Computed values

- intermetallic Sc2IrAg (space group P4/mmm), indium dopant on an iridium site, 1 in 8: r²SCAN average DOS within approximately ±0.4 eV of the Fermi level 0.602 states/eV per atom
- intermetallic Pt7Ag5 (100) (space group P2/m), 5.9 Å film: HSE12s average DOS within approximately ±0.2 eV of the Fermi level 0.403 states/eV per atom
- In2AlNP2 (space group Imm2): HISS calculated VBM–CBM gap 1.1 eV
- strontium platinum zinc germanide (SrPt2ZnGe), (100) film, about 9 Å thick (on the ordered crystal's own axes), with Ni for the outermost Pt: HSE06 calculated VBM–CBM gap 0.0 eV
- sodium mercury selenide (NaHgSe) (space group C2/m), neutral xenon interstitial, 24-atom cell: r²SCAN (remark: doubtful: the cell, or its vacuum, may be too small for this result) largest displacement of a host atom 2.482 Å
- intermetallic FePd6Au5 (010) (space group Cmmm), 17.9 Å film: r²SCAN E_vac − EF 5.2 eV
- Zr6RhSn (space group Pm-3), neutral Rh vacancy, 32-atom cell, from the pure elements: rev-vdW-DF2 (remark: doubtful: it includes the strain energy of another functional's geometry) energy of formation 3.8 eV
- barium strontium chloride (Ba2SrCl6) (space group P-62m), sulfur dopant on a chlorine site (12-fold site), 8.33% S: PBEsol M_tot per cell 1 Bohr magnetons, largest local magnetic moment (spin contribution) 0.708 Bohr magnetons
- In5Ga3Te4Se4 (space group Cm), sheet, 2 layers: HSE06+D3(BJ) calculated minimum direct band gap 1.405 eV
- LiYbPb (space group P-6m2), (11-20) surface, 9.7 Å film: r²SCAN mean nearest-neighbour (NN) spacing 2.903 Å, distance between the top and bottom atomic planes of the slab 8.123 Å, shortest interatomic distance 2.753 Å
- intermetallic ZnLaSn (space group I4/mmm): PET-OMat-S (machine-learned potential) arithmetic mean of the Voigt and Reuss shear moduli 28.56 GPa, polycrystalline Young's modulus (Hill) 73.05 GPa, VRH Poisson's ratio 0.279, polycrystalline P-wave velocity 3.733 km/s, polycrystalline shear wave velocity 2.067 km/s, Debye temperature derived from elastic moduli 229.3 K
- copper silver oxide (Cu3AgO4) (space group Pmmm): r²SCAN average DOS within approximately ±0.4 eV of the Fermi level 0.522 states/eV per atom
- indium(I) selenide (In2Se) (space group C2/m), (110) surface plane, 7.8 Å film: SOGGA (remark: doubtful: it includes the strain energy of another functional's geometry) specific surface energy 0.3 J/m²
- intermetallic TiTaMo2 (110) (space group Cmcm), 10.3 Å film: HSE03 average DOS within approximately ±0.2 eV of the Fermi level 0.984 states/eV per atom
- intermetallic MgCeNi4 (space group F-43m), copper dopant on a nickel site, 1 in 32: PBEsol (remark: doubtful) M_tot per cell 0.320 Bohr magnetons, largest local magnetic moment (spin contribution) 0.032 Bohr magnetons
- intermetallic MnPd3Al4 (space group P4/mmm): PBEsol+DMFT maximum dynamically screened moment of a d shell in the paramagnetic state 1.642 Bohr magnetons, largest instantaneous d-shell magnetic moment 2.418 Bohr magnetons
- magnesium zinc aluminum germanide (Mg3ZnAl3Ge2) (space group P31m), neutral aluminum-site vacancy, 27-atom cell: PBEsol average DOS within approximately ±0.4 eV of the Fermi level 0.296 states/eV per atom
- intermetallic Y3Sc7 (010) (space group C2/m), 4.7 Å film: PBEsol specific surface energy 1.1 J/m²
- NbMo3S3Se5 (space group Cm), Te substituting for Se (site 3 of 5), 1 in 10: rVV10 average DOS within approximately ±0.4 eV of the Fermi level 0.383 states/eV per atom
- stannite copper zinc germanium selenide, aluminum dopant on a germanium site, 1 in 4: r²SCAN cell length a 5.566 Å, lattice parameter c 11.21 Å, average distance from the dopant site to its 4 nearest neighbors 2.399 Å, relative change in volume per atom -0.256 %
- ZrSe2I2 (space group P-1): r2SCAN+D3(BJ) cell volume per atom 32 Å³ per atom
- La2Pd6Al (space group P-3m1), (10-10) surface, 14.9 Å film: PBEsol average DOS within approximately ±0.2 eV of the Fermi level 0.378 states/eV per atom
- CaFe2SiP, (100) film, about 8 Å thick, with Y for the outermost Ca: PBEsol (remark: doubtful: the cells may differ in a second way, such as a distortion that only some of them made, so their differences needn't come from the stated change) magnetic moment per atom 0.0 Bohr magnetons per atom
- SnGe2Si2 (space group P1): PBEsol (remark: doubtful: it relaxed to a cell whose proportions differ from the given one's by over 8%) mixing energy relative to Ge3Si2 and Sn3Si2 in the Imm2 structure 21.24 meV atom⁻¹
- lead cadmium tin sulfide (PbCdSn2S4) (space group Pm): r2SCAN+rVV10 mean layer spacing 11.29 Å
- In7P6As (space group P1): HISS calculated widest band gap in the vicinity of the Fermi level 1.660 eV, calculated highest occupied to lowest unoccupied eigenvalue gap 1.660 eV
- intermetallic BaIr2Sn2 (space group Cmme), platinum dopant on an iridium site (4-fold site), 1 in 12: PBEsol ΔE_sub -0.7 eV
- intermetallic Ca2Au8Sn (space group P-1), neutral gold-site vacancy (next to 4 Au and 2 Sn), 33-atom cell, from the pure elements: r²SCAN (remark: doubtful: it includes the strain energy of another functional's geometry) energy of formation 0.9 eV
- CoNi5Ge2 (space group Pbam), Zn substituting for Ge, 1 in 8: r²SCAN (remark: doubtful) ΔE_sub 0.5 eV
- yttrium aluminum carbide (Y6Al2C) (space group Fm-3m), (111) surface plane, 22.1 Å film: HSE06 average DOS within approximately ±0.2 eV of the Fermi level 0.555 states/eV per atom
- In8SeS3 (space group Cm): HSE06 average DOS within approximately ±0.4 eV of the Fermi level 0.187 states/eV per atom, mixing energy relative to In2Se and In2S in the Cmcm structure 2.789 meV atom⁻¹
- Al2B3As3Sb2 (space group Imm2), (010) surface, 3.7 Å film: rev-vdW-DF2 (remark: doubtful: it includes the strain energy of another functional's geometry) specific surface energy 0.7 J/m²